First-principles data

Crystal	System	Functional	Cu height change z(14.24 fs) − z(0) [angstrom]	Cu height change z(26.28 fs) − z(0) [angstrom]	Cu height change z(42.24 fs) − z(0) [angstrom]	Cu height change z(60.02 fs) − z(0) [angstrom]	Cu height change z(80.7 fs) − z(0) [angstrom]	Cu height change z(105.93 fs) − z(0) [angstrom]
initially clean Cu(100) with 3.9 Cl atoms added per nm²	recoil ejection of Cu from the surface, 0 K, 1.01 nm² cell, one trajectory: Cu kicked outward along the normal with 5.417 eV, 8 Cu-Cu and 1 Cu-Cl bonds to the surface, 1.69 Å below the topmost atom	r²SCAN molecular dynamics	0.57	1.01	1.54	2.05	2.55	3.05